First-principles data

Task: estimate the r2SCAN meta-GGA result for Co4ScLa3Ge2Si2 (I4mm) (remark: doubtful: the cell and its end members may not have kept one structure).
Answer: excess enthalpy over a mechanical mixture of P4mm La2Co2GeSi and P4mm Sc2Co2GeSi 41.77 meV atom⁻¹